With r2SCAN, we obtain for a (100)-oriented surface of monoclinic TaW₅ (C2/m, No. 12) (9.5 Å thick layer) a density of electronic states g(E) within roughly 0.2 eV on either side of the Fermi level of 0.743 states/eV per atom. Calculations on the Sn_Ti defect in trigonal TiPdTe₄ (P3̄m1, No. 164) (1/4 substitution) with HSE06 (remark: doubtful: it includes the strain energy of another functional's geometry) yield a substitution energy E_sub of 1.91 eV. Calculations on a (110)-oriented surface of tetragonal Ti₂NbZn₃ (P4/mmm, No. 123) (6.0 Å thick layer) with PET-MAD-S 1.6 (machine-learned potential) yield a specific surface energy of 2.04 J/m^2. With r2SCAN, we obtain for a (100)-oriented surface of tetragonal AgIn₂PSe₂ (I4̄m2, No. 119) (4.2 Å thick layer) a specific surface energy of 0.42 J/m^2. Calculations on a (112̄0)-oriented surface of rhombohedral SrPuO₄ (R3̄m, No. 166) (7.8 Å thick layer) with LDA+U yield an electron affinity of 4.67 eV. Calculations on Si substituting for Ga in Hf2GaC (R3m) (1 in 7) with r2SCAN (remark: doubtful) yield a substitution energy E_sub of 0.05 eV. Calculations on the (11-20) surface of PdAuSnBi (P3m1) (6.4 Å film) with r2SCAN yield a ⟨d_NN⟩ of 2.728 Å, a z_max − z_min of the slab's atomic positions of 4.571 Å and a shortest interatomic distance of 2.632 Å. Calculations on a (100)-oriented surface of tetragonal BaCuCrAs₂ (I4̄m2, No. 119) (6.1 Å thick layer) with PBEsol (remark: doubtful: the cells may differ in a second way, such as a distortion that only some of them made, so their differences needn't come from the stated change) yield a work function of 3.32 eV.